DFT results

Formula & Symmetry & Method & Volume [Å³ per atom] \\
\hline
tetragonal Na2SbBr4 & I4/mmm & PBE & 31.5 \\
tetragonal CaNi2B2 & I4/mmm & r2SCAN+rVV10 & 12.2 \\